Calculated properties

Task: estimate the transition-state theory on rev-vdW-DF2//r2SCAN+rVV10 result for the reaction RuCpEt(CO)2 → Ru(C5H5)Et(CO)* + CO (RuCpEt(CO)2 = dicarbonyl(cyclopentadienyl)(ethyl)ruthenium) at a full inhibitor layer of acetic acid (bound by AcOH + OH* → C2H3O2* + H2O; 3.4 per nm²), less one molecule per cell, on amorphous SiO2 with 4.1×10¹⁴ OH/cm² (surface cell area 1.45 nm², p = 10 Pa) (remark: not checked against measurements; an unconfirmed saddle; one patch of a glass that a learned potential made; the slab has a lower form; with estimated vibrations).
Answer: common logarithm of the forward reaction rate coefficient (per second, from the adsorbed state) at 250 °C -8.5